Calculated properties

crystal	case	functional	remark	result
the second transition state in the aqueous cleavage of the Si-Si bond of SiH2(OH)-Si(SiH3)3 (a cluster model of silicon) by HF2⁻	3 further explicit waters, etchant at 1 mol/L, associative path; at this point: Si-Si breaks	ωB97M-V/SMD//B3LYP-D4	-	Si-Si Wiberg bond order (bond to the leaving group) 0.33; intrinsic atomic orbital charge on the central Si 1.32 e; intrinsic atomic orbital charge on the leaving Si -0.46 e
vitreous Al2SiO5	one triplet O2 molecule, min.-energy site, 1 cell, d(center–nearest atom) = 2.53 Å in pristine glass, min. contact d(O···O) = 2.70 Å	r2SCAN on r2SCAN+rVV10 geometries	not checked against measurements; a learned potential made the glass; the search can miss sites where the gas takes an electron or reacts	solution energy (from the free gas, negative if bound) 0.19 eV